First-principles data

Within hybrid DFT (HSE06), NTaW in P4/nmm is found to have a theoretical E_gap of 0.00 eV.
Within r2SCAN+D3(BJ)-ATM, substitutional P on the N site (PN) (site 1 of 3) in Hf₄N₅Sc in C2/m (site fraction 1/15) is found to have a substitution energy E_sub of 3.28 eV.
AlIr₂Mg₂ in Immm was studied in SevenNet-0 (machine-learned potential), where its E_f equals -0.47 eV per atom.
Within DFT (LDA), a two-dimensional crystal of MoTe₂ (remark: doubtful: it includes the strain energy of another functional's geometry) is found to have an E_f of -0.14 eV per atom.
Within DFT-PBEsol, a neutral Li vacancy (VLi) in F₂HLi in R-3m (32 atoms per supercell, pure elements as reference) is found to have a formation energy of 7.32 eV.
Within mBEEF, Al₃CdPd₁₂ in Im-3m is found to have an atomic volume of 14.6 Å3/atom.
Substitutional Al on the Zn site (AlZn) (site 1 of 3) in La₂MgSi₃Zn₄ in C222 (site fraction 1/12) was studied in AM05 (remark: doubtful: it includes the strain energy of another functional's geometry), where its substitution energy E_sub equals 0.26 eV.
Within DFT (r2SCAN), a neutral Se vacancy (VSe) (site 5 of 7) in Cd₄Se₇TeZn₄ in P3m1 (simulation box of 48 atoms) is found to have a total magnetization of the cell of 0.000 Bohr magnetons and a largest on-site spin moment of 0.000 Bohr magnetons.
RuIn2 in P4/mmm was studied in DFT (r2SCAN), where its density of electronic states g(E) within roughly 0.4 eV on either side of the Fermi level equals 0.446 states/eV per atom.
Within DFT-PBEsol, a neutral As vacancy (VAs) in AsBa₂GaO in P-1 (simulation box of 30 atoms) (remark: doubtful: the moment doesn't fit the electron count, so bands are partly filled on this k-mesh) is found to have a total magnetization of the cell of 0.660 Bohr magnetons and a largest on-site spin moment of 0.013 Bohr magnetons.
The (1 1 0) face of PtY₅Zn₄ in P4/mmm (7.5 Å thin film) was studied in hybrid DFT (HSE06), where its density of electronic states g(E) within roughly 0.2 eV on either side of the Fermi level equals 0.724 states/eV per atom.
Within DFT (r2SCAN), a neutral H interstitial in BaPt2Zn2 in I4/mmm (25-atom cell) is found to have a density of electronic states g(E) within roughly 0.4 eV on either side of the Fermi level of 0.338 states/eV per atom.
Within DFT-PBEsol, W substituting for Mg in zinc-blende MgSe in F-43m (1 in 27) is found to have a substitution energy E_sub of 6.38 eV.
Within r2SCAN+D3(BJ), Ga substituting for Si (site 1 of 4) in TiSi2C3 in Cm (1 in 16) is found to have a total magnetization of the cell of 1 Bohr magnetons and a largest on-site spin moment of 0.316 Bohr magnetons.
Substitutional Bi on the Se site (BiSe) in Ga₂Se₄Zn in P-42m (site fraction 1/16) was studied in DFT (LDA) (remark: doubtful: the moment doesn't fit the electron count, so bands are partly filled on this k-mesh), where its total magnetization of the cell equals 0.744 Bohr magnetons and its largest on-site spin moment equals 0.270 Bohr magnetons.
Within PET-OMat-S (machine-learned potential), chalcopyrite CuInS₂ in I-42d is found to have a Voigt–Reuss–Hill shear modulus of 24.74 GPa, a Hill Young's modulus EH of 65.81 GPa, a C11 of 82.89 GPa, a C12 of 54.34 GPa, a C13 of 55.45 GPa and a C33 of 84.13 GPa.
Within DFT (r2SCAN), substitutional Zr on the vanadium site (Zr_V) in Ga₄MgV₂ in I4/mmm (site fraction 1/8) (remark: doubtful) is found to have a DOS spin polarization near EF of -10.87 %, a total magnetization of the cell of 0.687 Bohr magnetons and a largest on-site spin moment of 2.129 Bohr magnetons.
Within PET-MAD-S 1.6+D3(BJ) (machine-learned potential), the (010) surface of Y4N2S2Se in C2/m (7.6 Å film) is found to have a surface formation energy of 1.35 J m⁻².
The (0 0 1) face of Ca₃CrN₃ in Cmcm (7.5 Å thin film) was studied in DFT-PBEsol, where its largest on-site spin moment equals 0.592 Bohr magnetons.
A two-dimensional crystal of CoI₃ in R-3 (layer number N = 1) was studied in HSE12s+SOC, where its theoretical smallest direct gap equals 1.623 eV.
Substitutional P on the O site (P_O) (2-fold site) in MgO₃V in Cmcm (site fraction 1/18) was studied in hybrid DFT (HSE06), where its cell parameter a equals 5.257 Å, its unit-cell edge length b equals 10.37 Å, its lattice parameter c equals 5.206 Å, its mean dopant–nearest-neighbour distance equals 2.015 Å and its relative change in volume per atom equals 2.710 %.
Within DFT-PBEsol, a neutral Pt antisite on the Ga site (PtGa) in CaGa₂Pt₂Sc in P-3m1 (36 atoms per supercell, pure elements as reference) (remark: doubtful) is found to have a formation energy of 0.51 eV.
CdHgSe₈Zn₆ in Cm was studied in DFT (r2SCAN), where its ρ equals 5.716 g/cm^3, its average nearest-neighbor distance equals 2.476 Å, its cell parameter a equals 27.94 Å, its unit-cell edge length b equals 4.075 Å, its lattice parameter c equals 7.052 Å and its conventional unit cell angle β equals 104.6 deg.
Within r2SCAN+rVV10, the (100) surface of W4MoSi10 in C2/m (8.3 Å film) (remark: doubtful: it includes the strain energy of another functional's geometry) is found to have a surface formation energy of 2.90 J m⁻².